Computed values

1. baddeleyite-type HfO2, Si–vacancy complex (Si_Hf–V_O), charge +1, spin 1/2, on the O site with 3 Hf at a mean 2.08 Å, about C1 symmetry, nucleus: O with 4 Hf at 2.16 to 2.29 Å, 5.89 Å from the atom with the most spin: DD-PBE0 on HSE06 geometries (remark: this charge is never the stable one) isotropic ¹⁷O hyperfine constant A_iso -19.6 MHz, axial component of the ¹⁷O hyperfine tensor, (A∥ − A_iso)/2 -1.51 MHz, eQV_zz/h at the ¹⁷O nucleus -1.24 MHz, net spin within the atom's Voronoi cell 0.013 electrons
2. α-quartz SiO2 (P3221), Al on Si's site next to N on O's site, charge 0, spin 1, about C1 symmetry, nucleus: O with 2 Si at 1.59 to 1.62 Å, 2.68 Å from the atom with the most spin: r2SCAN on HSE06 geometries (remark: in a test radical the isotropic part was over 25% off the all-electron value) isotropic ¹⁷O hyperfine constant A_iso -1.43 MHz, axial component of the ¹⁷O hyperfine tensor, (A∥ − A_iso)/2 -3.48 MHz
3. InGaZnO4 (P2/m), vacancy–vacancy complex (V_In–V_O), Ga and Zn ordered in rows, charge 0, spin 1/2, on the In site with 6 O at a mean 2.19 Å and the O site with 3 In and 1 Zn at a mean 2.12 Å, about Cs symmetry, nucleus: O with 1 Zn at 2.02 Å and 2 In at 2.22 Å, with the most spin: DD-PBE0 on HSE06 geometries isotropic ¹⁷O hyperfine constant A_iso -50.5 MHz, axial component of the ¹⁷O hyperfine tensor, (A∥ − A_iso)/2 -133 MHz, eQV_zz/h at the ¹⁷O nucleus -14.6 MHz, net spin within the atom's Voronoi cell 0.927 electrons
4. α-Al2O3, C–vacancy complex (C_Al–V_Al), charge +3, spin 5/2, about C1 symmetry, nucleus: O with 4 Al at 1.86 to 2.08 Å, 2.43 Å from the atom with the most spin: r2SCAN on HSE06 geometries (remark: in a test radical the isotropic part was over 25% off the all-electron value) isotropic ¹⁷O hyperfine constant A_iso -6.31 MHz, axial component of the ¹⁷O hyperfine tensor, (A∥ − A_iso)/2 -6.02 MHz